Computed values

## Al₃Ni₁₂W in P4/mmm, #123
r2SCAN results
minimum Ni–Al interatomic distance: 2.46 angstrom
Ni–Ni nearest-neighbor distance: 2.48 angstrom
minimum W–Ni interatomic distance: 2.51 angstrom

## ZrU₂S₅ in Pnma, #62
r2SCAN results
minimum Zr–S interatomic distance: 2.54 angstrom
minimum U–S interatomic distance: 2.85 angstrom

## RbHgCl2F in P21/m
r²SCAN+rVV10 results
minimum Hg–F interatomic distance: 2.10 angstrom
minimum Hg–Cl interatomic distance: 2.39 angstrom
minimum Rb–F interatomic distance: 2.70 angstrom

## Ba₆GeS₂Cl₃ in C2/m, #12
r²SCAN+rVV10 results
minimum Ba–S interatomic distance: 3.16 angstrom
minimum Ba–Ge interatomic distance: 3.18 angstrom
minimum Ba–Cl interatomic distance: 3.29 angstrom

## InNb₃C in Cmcm, #63
r2SCAN results
minimum Nb–C interatomic distance: 2.15 angstrom
minimum Nb–In interatomic distance: 2.89 angstrom

## NbTi₂Se₄ in C2/m, #12
r2SCAN results
minimum Ti–Se interatomic distance: 2.54 angstrom
minimum Nb–Se interatomic distance: 2.63 angstrom

## C₁₂H₈Cl₅NO in P1̄, #2
r²SCAN+rVV10 results
minimum H–O interatomic distance: 1.06 angstrom
minimum C–H interatomic distance: 1.08 angstrom
minimum C–O interatomic distance: 1.32 angstrom
minimum C–N interatomic distance: 1.34 angstrom
C–C nearest-neighbor distance: 1.38 angstrom
minimum C–Cl interatomic distance: 1.71 angstrom

## Pt₅Pd₂Sc₅ in C2/m, #12
r2SCAN results
minimum Sc–Pt interatomic distance: 2.58 angstrom
Pt–Pt nearest-neighbor distance: 2.79 angstrom
minimum Sc–Pd interatomic distance: 2.80 angstrom

## YTiSn in P4/nmm
r2SCAN results
minimum Ti–Sn interatomic distance: 2.91 angstrom
minimum Y–Sn interatomic distance: 3.11 angstrom

## YAg₂LiBr₆ in R3̄, #148
r²SCAN+rVV10 results
minimum Li–Br interatomic distance: 2.73 angstrom
minimum Ag–Br interatomic distance: 2.79 angstrom
minimum Y–Br interatomic distance: 2.80 angstrom

## ZnIrSc₂ in P4/mmm, #123
r2SCAN results
minimum Sc–Ir interatomic distance: 2.82 angstrom
minimum Sc–Zn interatomic distance: 2.82 angstrom

## Ru₄NiHf₅ in P4/mmm, #123
r2SCAN results
minimum Hf–Ni interatomic distance: 2.76 angstrom
minimum Hf–Ru interatomic distance: 2.79 angstrom

## Zn₆Au₅Mg in Immm, #71
r2SCAN results
minimum Au–Zn interatomic distance: 2.66 angstrom
minimum Mg–Au interatomic distance: 2.85 angstrom

## CoDy₂BaO₅ in Immm, #71
r²SCAN+U results
minimum Co–O interatomic distance: 1.87 angstrom
minimum Dy–O interatomic distance: 2.24 angstrom
minimum Ba–O interatomic distance: 2.89 angstrom

## Pd5Zn2In in Pbam
r2SCAN results
minimum Pd–Zn interatomic distance: 2.61 angstrom
minimum Pd–In interatomic distance: 2.66 angstrom

## C₈H₇F₃O₆PbS in P1̄, #2
r²SCAN+rVV10 results
minimum H–O interatomic distance: 0.97 angstrom
minimum H–C interatomic distance: 1.08 angstrom
minimum C–O interatomic distance: 1.29 angstrom
minimum C–F interatomic distance: 1.33 angstrom
minimum O–S interatomic distance: 1.44 angstrom
minimum Pb–O interatomic distance: 2.33 angstrom

## Ni₄B₃ in Pnma, #62
r2SCAN results
B–B nearest-neighbor distance: 1.78 angstrom
minimum Ni–B interatomic distance: 2.01 angstrom

## CaMgAu5 in I-4m2
r2SCAN results
minimum Mg–Au interatomic distance: 2.68 angstrom
Au–Au nearest-neighbor distance: 2.82 angstrom
minimum Ca–Au interatomic distance: 3.04 angstrom

## ScZr3In4 in P4/mmm
r2SCAN results
minimum Zr–In interatomic distance: 3.13 angstrom
minimum Sc–In interatomic distance: 3.14 angstrom

## Rb2CaNpO4 in P2/m
r²SCAN+U results
minimum Np–O interatomic distance: 2.20 angstrom
minimum Ca–O interatomic distance: 2.41 angstrom
minimum Rb–O interatomic distance: 2.84 angstrom

## InPt₅As in P4/mmm, #123
r2SCAN results
minimum Pt–As interatomic distance: 2.52 angstrom
minimum Pt–In interatomic distance: 2.84 angstrom

## AuNa₆Br₈ in I4/mmm, #139
r²SCAN+rVV10 results
minimum Au–Br interatomic distance: 2.61 angstrom
minimum Na–Br interatomic distance: 2.90 angstrom

## Sn₆Mn₆Sc in P6/mmm, #191
r2SCAN results
minimum Mn–Sn interatomic distance: 2.75 angstrom
minimum Sc–Sn interatomic distance: 3.01 angstrom

## Zr₃UN₄ in P2/c, #13
r2SCAN results
minimum Zr–N interatomic distance: 2.29 angstrom
minimum U–N interatomic distance: 2.35 angstrom